Calculated properties

NdNi₂SbO₆ (space group No. 12); r2SCAN+U+rVV10; ρ_calc 6.34 g/cm^3; E_compound − E_competing phases 305 meV per atom
calcite-type chromium borate; r2SCAN+U; ρ_calc 4.24 g/cm^3; E_compound − E_competing phases -46 meV per atom
Cu₅GaO₃S (space group No. 14); r2SCAN+rVV10; ρ_calc 6.17 g/cm^3; E_compound − E_competing phases 67 meV per atom; energy of cohesion 4.33 eV/atom
ZnPdGa2Te5 (space group P1); r2SCAN+rVV10; ρ_calc 6.19 g/cm^3; E_compound − E_competing phases 56 meV per atom; energy of cohesion 3.13 eV/atom; DOS at the Fermi level 0.13 per eV per atom
La₃CuO₅ (space group No. 2); r²SCAN; ρ_calc 6.12 g/cm^3; E_compound − E_competing phases 36 meV per atom; energy of cohesion 6.45 eV/atom
Mo₃Ag₂Si₅ (space group No. 129); r²SCAN; ρ_calc 7.46 g/cm^3
Re₅Os₄B (space group No. 187); r²SCAN; ρ_calc 20.83 g/cm^3; E_compound − E_competing phases 31 meV per atom; energy of cohesion 7.65 eV/atom; DOS at the Fermi level 0.52 per eV per atom
Zr₂AsF₂ (space group No. 164); r2SCAN+rVV10; ρ_calc 6.16 g/cm^3; energy of cohesion 5.69 eV/atom; DOS at the Fermi level 0.275 per eV per atom
vanadium dioxide(M1) (space group No. 14), nonmagnetic calculation; r2SCAN+U+rVV10; ρ_calc 4.77 g/cm^3 [observed: VO2 (monoclinic, P21/c): density 4.65 g/cm³ (X-ray density)]
iron mononitride (FeN) (space group No. 216); r²SCAN; ρ_calc 5.30 g/cm^3; E_compound − E_competing phases -106 meV per atom; energy of cohesion 4.88 eV/atom
TiMoPt₂ (space group No. 51); r²SCAN; ρ_calc 14.57 g/cm^3; E_compound − E_competing phases 38 meV per atom; energy of cohesion 6.12 eV/atom; DOS at the Fermi level 0.40 per eV per atom
Ru₇C (space group No. 164); r²SCAN; ρ_calc 11.82 g/cm^3; E_compound − E_competing phases 146 meV per atom; energy of cohesion 6.32 eV/atom; DOS at the Fermi level 0.72 per eV per atom